DFT results

According to r2SCAN+rVV10, the etch step (*Ge)(*GeH)(*Si)Si(OH) + HCl(g) → (*Ge)(*GeH)(*Si)SiCl + H2O(g) (HCl replacing OH) on Si0.5Ge0.5(100), with OH on each dimer's Si and H on its Ge, on alternate sides of the row (at the Si that starts bonded to O at 1.66, Si at 2.36, Ge at 2.40 and Ge at 2.47 Å, whose 1.66 Å bond breaks, 1.22 nm² cell) (remark: its k-points omit Γ, so the gap may be too wide; one random arrangement of the alloy) has a highest occupied level of the slab (before the step, relative to vacuum) of -4.73 eV, a lowest unoccupied level of the slab (before the step, relative to vacuum) of -3.24 eV and a highest occupied level of the slab (after the step, with any gaseous product gone, relative to vacuum) of -4.92 eV. According to r2SCAN-D4//ωB97X-D3(BJ), the dissociation of an isolated BeF<sub>2</sub> molecule into BeF and F⁻ upon capture of a free electron (remark: not checked against measurements) has a thermochemical threshold energy at 0 K of 3.69 eV. According to ωB97M-V//ωB97X-D3(BJ), gaseous AlH(SiMe3) (name: hydrido(trimethylsilyl)aluminium) has a Al 3p share of the extra electron's orbital in the relaxed anion of 52 %, a Al 3s share of the extra electron's orbital in the relaxed anion of 25 %, a Si 3p share of the extra electron's orbital in the relaxed anion of 8 %, a share of the extra electron's orbital in the relaxed anion that lies outside the free atoms' occupied shells of 4 % and a root-mean-square radius of the extra electron's orbital in the relaxed anion of 2.2 Å. According to r2SCAN+rVV10, the OH/anatase TiO<sub>2</sub>(101) adsorption system with a bare substrate (molecular adsorbate, areal density 0.86 nm⁻²) (remark: not checked against measurements) has an adsorption energy (negative if bound) of -0.92 eV.